1. adsorbed Ru(CO)$_{4}$ splitting into adsorbed Ru(CO)$_{3}$ and adsorbed CO on the Al-terminated (100) facet of RuAl, precovered with 1.9 CH$_{3}$CH(CH$_{2}$)CH$_{3}$ nm⁻², surface cell area 1.07 nm²: harmonic transition-state theory on optB88-vdW//rev-vdW-DF2 (remark: the same calculation in rev-vdW-DF2 missed its lab check on clean surfaces' barriers; may be too fast, as any rise to the separated fragments isn't counted) log10 γ (reaction probability per gas-phase collision with the surface, no blocking by the layer, 300 °C) 0.0